Calculated properties

Within GW (G₀W₀@r²SCAN), Ca2ZnO3 (Immm) is found to have a calculated band gap of 4.61 eV. AlInScN3 (P3m1, No. 156) (biaxial ε_∥ = -1%, (0001) plane) was studied in GGA-PBEsol, where its calculated smallest direct gap equals 2.134 eV. ZnTi3 (Pm-3n, No. 223) was studied in PET-OMAD-S (machine-learned potential), where its shear modulus (Hill average) equals 59.38 GPa, its Young's modulus (Hill average) equals 151.8 GPa, its elastic constant C11 equals 205.5 GPa, its elastic constant C12 equals 68.07 GPa, its elastic constant C44 equals 53.86 GPa and its Poisson's ratio (Hill average) equals 0.278. Within r²SCAN, Ni2ScGe2 (I4/mmm, No. 139) is found to have a density of states within about 0.2 eV of the Fermi level of 0.703 states/eV per atom. Sn2AgMgSr (I-4m2, No. 119) (-3% uniaxial strain parallel to [001]) was studied in r²SCAN, where its density of states within about 0.2 eV of the Fermi level equals 0.220 states/eV per atom and its uniaxial stress, positive in tension equals -2.419 GPa. CuZnPt2Ba4Sb4 (Imm2, No. 44) was studied in r²SCAN+SOC (remark: doubtful: it includes the strain energy of another functional's geometry), where its energy of mixing from Ba2PtCuSb2 and Ba2PtZnSb2 in the P-6m2 structure equals -28.19 meV/atom. ScGa5InSb7 (R3m, No. 160) was studied in HSE, where its mean electron effective mass equals 0.06 electron masses. strontium dicarbide (C2/m, No. 12) (lattice fixed to that of CaC2) was studied in LDA, where its calculated band gap equals 1.45 eV.